First-principles data

gaseous Fe(OAc)3, name: tris(acetato)iron
functional: ωB97M-V//ωB97X-D3(BJ)
energy change of the cation on relaxation from the neutral geometry: -0.81 eV
energy of the relaxed anion relative to the anion at the neutral geometry: -0.60 eV

hydroxylated α-Al2O3(1-102), with 4.1 terminal OH and 4.1 bridging OH per nm², after adsorbing 4.9 HCl per nm², removal of one surface atom as AlCl3(g), 1.22 nm² cell
functional: r²SCAN+rVV10
remark: not checked against measurements; an upper bound; the starting surface has a lower form
ΔE_rem (minimum over sites found, any ligands supplied by the surface): 4.36 eV

a-InGaZnO (In:Ga:Zn = 1:3:2), Zn atom (bonded to 4 O; 3.19 Å from the defect) at an O vacancy holding one H (charge +1; as H on metal; the missing O was bonded to 2 In and 1 Ga; nearest metals In at 1.9 Å, In at 2.1 Å, Ga at 2.8 Å, Zn at 3.3 Å and Ga at 3.4 Å)
functional: r²SCAN
remark: not checked against measurements; a learned potential made the glass; without the cell's charged background, about 0.2 eV higher per unit of positive charge; with the core hole its sign may differ
initial-state ΔBE(Zn 1s) vs. the Zn mean in the defect-free film: -0.01 eV
initial-state ΔBE(Zn 1s) vs. the same atom without the defect: 0.02 eV

a-InGaZnO (In:Ga:Zn = 1:1:2), Ga atom (bonded to 4 O; 3.46 Å from the defect) at an O vacancy holding one H (charge -1; as H on metal; the missing O was bonded to 2 Ga and 1 Zn; nearest metals Ga at 1.5 Å, Ga at 1.7 Å, Zn at 2.1 Å, Zn at 3.2 Å and Zn at 3.4 Å)
functional: r²SCAN
remark: such values missed their lab check; a learned potential made the glass; metals trap two of the electrons, and in HSE06 such forms are almost never as stable as charge +1
⁷¹Ga quadrupole coupling C_Q (eQV_zz/h): 11.3 MHz
η (EFG): 0.53

a free-standing (011) film of 8 cation layers cut from polar orthorhombic (Pca21) ZrO2, polar axis c, with 4 H2O taken up on each face and 1 × (H⁺ taken off on the positive face and H⁺ added on the negative face) per 38 Å² cell
functional: r²SCAN+rVV10
remark: not checked against measurements; some molecules are loosely bound and turn easily; sensitive to the arrangement of H; the k-mesh can miss a band edge
electron affinity from the bulk CBM at the negative polar surface: 1.33 eV

O vacancy with added H and Cl near the interface of Si4O5N2 on Si(001), 0.3 Å into the amorphous Si4O5N2 from interface 1
functional: HISS
remark: one site in one model; one charge is only metastable; the same calculation in HSE06 missed its lab check
(+2/+1) charge transition level above the Si VBM: -0.29 eV

P diffusion along the coincidence interface between Ru (0001) and the N-terminated (111) face of TiN, matched at 16:13 surface cells, rotated by 13.9°, TiN strained by 0.3% and 0.3%
functional: r²SCAN
remark: this method missed its lab check; an idealized interface
Em(P_Ru–V_Ru) along [2-1-10]: 1.65 eV
Em(P_Ru–V_Ru) along [01-10]: 1.65 eV
activation energy for migration of the P interstitial or interstitialcy along [2-1-10]: 1.85 eV
activation energy for migration of the P interstitial or interstitialcy along [01-10]: 1.85 eV

Ga on Mo's site in free-standing monolayer 2H-MoSe2
functional: r²SCAN+rVV10
remark: a lower bound, as the guest's own compounds aren't counted; not checked against measurements
zero-charge defect formation energy, molybdenum-rich growth conditions, solid Ga as reference phase: 3.90 eV
zero-charge defect formation energy, selenium-rich growth conditions, solid Ga as reference phase: 1.86 eV

Zn_Hf defect near the interface between amorphous HfO2 and the amorphous InGa3Zn2O8 beneath it, 5.6 Å into the amorphous HfO2 from interface 2, at a site bonded to 7 O
functional: HSE06
remark: one site in one model; a metastable level; includes a wider rearrangement of the stack; not converged with the cell's size; this method missed its lab check
E(-1/-2) − EV, with EV of amorphous InGa3Zn2O8: 1.14 eV
separation between the amorphous InGa3Zn2O8 conduction-band edge and the -1/-2 trap level, EC − Et: 1.72 eV
E(-1/-2) − EV, with EV of amorphous HfO2: 1.03 eV
separation between the amorphous HfO2 conduction-band edge and the -1/-2 trap level, EC − Et: 4.52 eV

single germanium vacancy near the boundary between SiO2 and (110) Si0.75Ge0.25 pseudomorphically strained to silicon, 4.6 Å into the Si0.75Ge0.25 from interface 2, at a site bonded to 4 Si, Fermi level at the VBM of Si0.75Ge0.25, against Ge
functional: HISS
remark: one site in one model; the defect moves or rebonds away from this site; not checked against measurements
defect formation energy in charge state +1: 3.37 eV

wurtzite AlN co-doped with Ca (16.7% of cation sites) and Zr (16.7% of cation sites), (0001) film at -3% biaxial strain, one quasi-random Al32Ca8Zr8N48 cell, uniform polarization reversal through the layered hexagonal structure
functional: r²SCAN+rVV10
remark: not checked against measurements; the saddle didn't fully converge
ferroelectric switching barrier: 449.3 meV per formula unit

oxygen-vacancy–sulfur complex near the interface of an amorphous SiO2 film on amorphous InGaZnO4, 6.4 Å into the amorphous InGaZnO4 from interface 1
functional: HISS
remark: one site in one model; a nearby site is lower; a lower state of another sort isn't counted; a lower structure may be missing; includes a wider rearrangement of the stack; not checked against measurements
energy gain on capture of a free S atom (positive if bound) without change of the charge state +2: 2.97 eV

bulk GaSb (F-43m) in which 1.56% of the gallium sites are occupied by cadmium (impurity density 2.7×10²⁰ cm⁻³), periodic array of neutral dopants, at the undoped r2SCAN+rVV10 lattice, no spin-orbit coupling
functional: r²SCAN
remark: the same calculation in HSE06 missed its lab check
calculated ΔEg (undoped host, same hole density, jellium background): 0.000 eV
optical band gap widening (undoped host, same hole concentration, jellium background): 0.308 eV
optical effective mass m*_opt of the dopant-free host with as many holes and a uniform neutralizing background: 0.305 m₀
unscreened plasma energy of the undoped host at the same hole concentration with a jellium background: 1.12 eV

a free-standing (-111) film of 6 cation layers cut from monoclinic (P21/c) ZrO2, bare, doped with 1 Mg for Zr and 1 O vacancy per 44 Å² cell, dopants in the outermost cation layer
functional: LDA on r²SCAN+rVV10 geometries
remark: not checked against measurements
Mg solution energy with rocksalt MgO as source and monoclinic ZrO2 as sink: 0.350 eV per Mg
Δ(E_vac,near − E_vac,far) on doping (faces near to and far from the dopants): -0.24 eV

monoclinic HfO2, (Cu_i–Mg_Hf) defect complex, charge +1, atom: Mg with 7 O at 2.02 to 2.58 Å and 1 Cu at 2.51 Å, part of the defect
functional: HSE06 ΔSCF on r²SCAN geometries
remark: such values missed their lab check, which had only other elements; the frozen core may make Mg's shifts 10 to 20% too large
Mg 2p XPS chemical shift vs. Mg on the Hf site (q = -2): 0.67 eV

α-cristobalite SiO2(101) with 4.9 × 10¹⁴ Si-CH3 cm⁻², etch step (*O)3Si(CH3) + HF(g) + H2O(g) → (*O)2SiF(CH3) + *OH + H2O(g) (HF breaking the Si-O back bond, with H2O as the proton's relay), 1.63 nm² cell
functional: HSE06-D3(BJ)//r²SCAN+rVV10
remark: r2SCAN+rVV10 missed its lab check on barriers
activation energy Ea with respect to the adsorbed reactant state: 1.39 eV
ETS (relative to separated reactants): 0.55 eV
reverse activation barrier measured from an intermediate state: 0.12 eV